Computed values

| crystal | symmetry | theory | remark | result |
|---|---|---|---|---|
| CuIrTiZn | F-43m, No. 216 | DFT (PBEsol) | doubtful: the cell is unstable against strain in DFT | C11 174.2 GPa; C12 194.0 GPa; C44 69.81 GPa |
| In<sub>3</sub>Mg<sub>2</sub>Ru | R-3m, No. 166 | SevenNet-0 (machine-learned potential) | doubtful: it relaxed to a cell whose proportions differ from the given one's by over 8% | C11 65.27 GPa; C12 61.01 GPa; C13 72.25 GPa; C33 153.8 GPa; C44 26.00 GPa; largest normal-mode wavenumber at the simulation cell's Brillouin-zone center 283.4 cm⁻¹ |
| GaNiRhSc | F-43m, No. 216 | PET-OMat-S (machine-learned potential) | - | C11 137.2 GPa; C12 146.8 GPa; C44 62.82 GPa |
| MgAcSiBr | R-3m | SevenNet-0+D3(BJ) (machine-learned potential) | - | C11 63.70 GPa; C12 33.78 GPa; C13 32.11 GPa; C33 43.36 GPa; C44 24.60 GPa |
| ordered Cs<sub>0.8</sub>Li<sub>0.2</sub>I | R-3m, No. 166 | MACE-MPA-0 (machine-learned potential) | - | C11 5.62 GPa; C12 13.07 GPa; C13 8.37 GPa; C33 18.12 GPa; C44 6.97 GPa |
| AuRuVZn | F-43m, No. 216 | MACE-MPA-0 (machine-learned potential) | doubtful: the cell is unstable against strain in DFT | C11 156.1 GPa; C12 175.1 GPa; C44 29.88 GPa |
| MoS<sub>4</sub>Sn | I-4, No. 82 | DFT (PBEsol) | doubtful: the cell is unstable against strain in DFT | C11 16.21 GPa; C12 8.10 GPa; C13 11.69 GPa; C33 26.98 GPa; C44 -22.11 GPa |
| CsO<sub>8</sub>S<sub>2</sub>Y | P-3m1, No. 164 | SevenNet-0 (machine-learned potential) | - | C11 55.70 GPa; C12 38.46 GPa; C13 11.81 GPa; C33 21.54 GPa; C44 -15.90 GPa |
| MgO<sub>2</sub>Sr | P4/nmm, No. 129 | MACE-MPA-0 (machine-learned potential) | doubtful: the cell is unstable against strain in DFT | C11 -951.2 GPa; C12 1219 GPa; C13 30.50 GPa; C33 170.4 GPa; C44 41.93 GPa |
| barium hexafluorotitanate | Fm-3m, No. 225 | PET-MAD-S 1.6 (machine-learned potential) | - | C11 105.4 GPa; C12 18.31 GPa; C44 -0.18 GPa |
| Pt<sub>4</sub>Sb | I4/m, No. 87 | PET-MAD-S 1.6 (machine-learned potential) | doubtful: the cell is unstable against strain in DFT | C11 198.2 GPa; C12 171.5 GPa; C13 150.2 GPa; C33 192.2 GPa; C44 34.70 GPa |
| CuLi<sub>2</sub>RbS<sub>2</sub> | I4/mmm, No. 139 | MACE-MPA-0 (machine-learned potential) | - | C11 49.07 GPa; C12 12.28 GPa; C13 19.58 GPa; C33 47.10 GPa; C44 -2.24 GPa |
| Ni<sub>2</sub>PtSi<sub>3</sub> | P4/mmm, No. 123 | PET-OMat-S (machine-learned potential) | - | C11 188.3 GPa; C12 150.2 GPa; C13 165.7 GPa; C33 182.1 GPa; C44 -59.25 GPa |
| CGe<sub>4</sub>Sn | I-4m2, No. 119 | DFT (PBEsol) | doubtful: the cell is unstable against strain in DFT | C11 74.30 GPa; C12 99.13 GPa; C13 57.01 GPa; C33 118.1 GPa; C44 46.20 GPa |
| CaCd<sub>2</sub>Mg<sub>2</sub> | I4/mmm, No. 139 | DFT (PBEsol) | doubtful: the cell is unstable against strain in DFT | C11 24.23 GPa; C12 48.74 GPa; C13 37.52 GPa; C33 63.40 GPa; C44 19.73 GPa |
| Al<sub>2</sub>CF<sub>2</sub> | P-3m1, No. 164 | DFT (PBEsol) | doubtful: the cell is unstable against strain in DFT | C11 153.2 GPa; C12 206.2 GPa; C13 2.75 GPa; C33 4.95 GPa; C44 3.16 GPa |